DFT results

crystal & space group & system & functional & result & experimental value \\
\hline
orthorhombic Ra2PdO3 & Immm, No. 71 & (100) face, 7.9 Å thin film & r²SCAN+D3(BJ)-ATM & specific surface energy 1.06 J/m2 & - \\
monoclinic Mo2STeSe2 & Pm, No. 6 & - & r²SCAN+rVV10 & avg. distance from Te to its 3 NNs 2.827 Å; avg. distance from Se to its 3 NNs 2.572 Å & - \\
Y3In3Ga2N8 & Pm & neutral N vacancy (site 5 of 8), 32-atom cell, from the pure elements & SevenNet-0+D3(BJ) (machine-learned potential) & defect formation enthalpy ΔHf 1.86 eV & - \\
B-Ta2O5 & - & (001) face, 5.4 Å thin film & HSEsol & E_vac − E_CBM 4.52 eV & Ta2O5 (phase not stated): electron affinity 3.3 eV \\
tetragonal Sr2Pd3AlSi4 & P-4m2, No. 115 & Al_i⁰ defect, simulation box of 30 atoms & TM & density of states within about 0.4 eV of the Fermi energy 0.339 states/eV per atom & - \\
monoclinic Cu4Hf2Se5S & Pm, No. 6 & - & PET-MAD-S 1.6 (machine-learned potential) & heat of formation -0.88 eV atom⁻¹ & - \\
cubic RuPtP & F-43m, No. 216 & (110) face, 11.8 Å thin film & r2SCAN meta-GGA & specific surface energy 1.82 J/m2 & - \\
orthorhombic Ta7In & Cmmm, No. 65 & Hg_In defect, doped with 25% mercury & HSE06 hybrid DFT & density of states within about 0.4 eV of the Fermi energy 0.629 states/eV per atom & - \\
rhombohedral Hg2SeTe & R3m, No. 160 & Ag_Hg defect (next to 4 Te), 1 of 16 replaced & PET-MAD-S 1.6 (machine-learned potential) & substitution energy 0.50 eV & - \\
monoclinic Al27Cu2Ni16 & C2/m, No. 12 & dopants close together & r2SCAN meta-GGA & density of states within about 0.4 eV of the Fermi energy 0.236 states/eV per atom; binding energy Eb of the defect pair (negative for attraction) 0.028 eV & - \\
triclinic ScInF4 & P-1, No. 2 & Ga_Sc defect, 1 of 6 replaced & HSE06 hybrid DFT & substitution energy 5.55 eV & - \\
tetragonal YbVO4 & I41/amd, No. 141 & (110) face, 4.9 Å thin film & DFT (PBEsol) & total magnetic moment per atom 0.17 μ_B/atom & - \\